Calculated properties

Formula, Space group, Method, Remark, Result
PdAgO2, R-3m, MACE-MPA-0 (machine-learned potential), -, formation energy per atom -0.4 eV/atom
Sr3CaAg6In2, Pm, DFT (LDA), -, density of states within about 0.4 eV of the Fermi energy 0.552 states/eV per atom
Al6MoWCo4, I4/mmm, DFT-r2SCAN, -, mean atomic volume 13 A^3/atom
MgNiO2, I41/amd, DFT-HSE06, not the ground state; without LO-TO splitting, highest-frequency Γ mode without LO–TO splitting 517 cm-1